First-principles data

Formula; Symmetry; Case; Method; Remark; Result
KAsSe2; Cc; S substituting for Se (site 2 of 4), 1 in 16; PBEsol; -; "lattice constant a 7.717 angstrom; b 10.65 angstrom; c 12.54 angstrom; avg. dopant–NN distance (2 neighbors) 2.312 angstrom; per-atom volume change ΔV/V0 -0.050 %"
tetragonal La2 Rh3 Si4 Zn1; P-4m2, #115; Au dopant on a Rh site (Au_Rh) (5-fold site), 1/12 substitution; PBEsol; -; substitution energy E_sub 0.6 eV
tetragonal Ag4 Au5; I4/mmm, #139; -; HSE06; -; electronic density of states near the Fermi level (within about 0.4 eV) 0.247 states/eV per atom
Pd6 Si1 Sn2; -; (10-10) thin film, approximately 12 Å thick, indexed in the ordered unit cell, with Pt on the outermost Pd sites; HSE06; doubtful; vacuum work function 4.7 eV
orthorhombic Cs2 S1; Pnma, #62; neutral Kr in an interstitial position (Kr_i), supercell of 48 atoms, under cesium-rich conditions; HSE06; doubtful: it includes the strain energy of another functional's geometry; E_form 1.5 eV
La2ZnGa2; C2/m; neutral Ga vacancy (9-fold site), 30-atom cell, from the pure elements; PET-OMAD-S (machine-learned potential); -; E_form 1.4 eV
Na4TiO4; P-1; neutral O vacancy (site 4 of 4), 36-atom cell; PBE0; -; "calculated largest spacing between adjacent energy levels near the Fermi level 2.931 eV; calculated gap between the highest occupied and lowest unoccupied levels 2.729 eV"
cubic Rh1 Si1 V6; Pm-3, #200; -; rev-vdW-DF2; -; electronic density of states near the Fermi level (within about 0.4 eV) 1.142 states/eV per atom
arsenopyrite-type FeAsTe(010) surface; -; 6.0-Å-thick slab; HSE06; -; ionization potential (IP) 5.7 eV
monoclinic Mg1 Pb1 S1 Se1; P2/m, #10; Sb dopant on a Se site (Sb_Se), 1/8 substitution; r2SCAN; -; "lattice constant a 7.055 angstrom; b 4.021 angstrom; c 7.172 angstrom; avg. dopant–NN distance (6 neighbors) 2.945 angstrom; per-atom volume change ΔV/V0 1.654 %"
orthorhombic Si6 V1 W2; C222, #21; -; r2SCAN; -; "lattice constant a 4.579 angstrom; b 7.961 angstrom; c 6.456 angstrom"
tetragonal ordered Hf0.5Zr1.5Pd; P4mm, #99; -; LAK; -; electronic density of states near the Fermi level (within about 0.4 eV) 0.646 states/eV per atom
triclinic Co2 Fe1 Ni6; P-1, #2; -; PBEsol+DMFT; -; "max. long-lived d moment (PM state) 2.262 μB; max. instantaneous d moment 2.600 μB"
tetragonal Co3 Fe1 Ga4; P4/mmm, #123; -; HSE12; doubtful; "elastic tensor component C11 193.7 GPa; elastic tensor component C12 82.99 GPa; elastic tensor component C13 85.14 GPa; elastic tensor component C33 47.80 GPa; elastic tensor component C44 65.03 GPa"
Al2NP; P3m1; Se substituting for P (site 2 of 2), 1 in 8; HSE06; -; "calculated largest spacing between adjacent energy levels near the Fermi level 0.649 eV; calculated gap between the highest occupied and lowest unoccupied levels 0.000 eV"
hexagonal In4 Ir2 Y3; P-6, #174; -; HISS; -; "elastic tensor component C33 108.6 GPa; elastic tensor component C44 68.09 GPa; VRH Poisson's ratio 0.315"
SrRuGa; P4/nmm; (101) surface, 15.1 Å film; PBEsol; -; specific surface energy 1.1 J/m2
rhombohedral Mg1 O3 Zr1(11-20) surface; R-3, #148; 8.0-Å-thick slab; r2SCAN; -; ionization potential (IP) 6.6 eV
Nb4GaTe6Se2; Imm2; neutral Se vacancy, 26-atom cell, from the pure elements; r2SCAN+SOC; doubtful: it includes the strain energy of another functional's geometry; E_form 3.8 eV
RhNiSi2; P4mm; -; PET-OMat-S (machine-learned potential); doubtful: the cell is unstable against strain in DFT; "elastic tensor component C11 191.6 GPa; elastic tensor component C12 195.0 GPa; elastic tensor component C13 141.7 GPa; elastic tensor component C33 331.1 GPa; elastic tensor component C44 106.2 GPa"
orthorhombic Mo1 S8 Ta2 Zr1; Pmm2, #25; neutral Mo on the Ta site (Mo_Ta) (site 2 of 2), 24-atom cell, chemical potentials of the pure elements; HSE06; doubtful: it includes the strain energy of another functional's geometry; E_form 1.0 eV
trigonal Br6 K1 Na1 Te1(11-20) surface; P312, #149; 7.3-Å-thick slab; PBEsol; -; specific surface energy 0.2 J/m2
Ba4Sr4Cu3AgSb4; P-43m; -; r2SCAN; -; "harmonic average of the effective mass of holes over crystal directions 0.136 mₑ; median energy of optical transitions 1.005 eV; enthalpy of mixing ΔH_mix from the F-43m end members BaSrAgSb and BaSrCuSb 0.433 meV per atom"
orthorhombic ordered Ta0.75Nb0.25P; Imm2, #44; -; HSE06; -; calculated bandgap energy 0.0 eV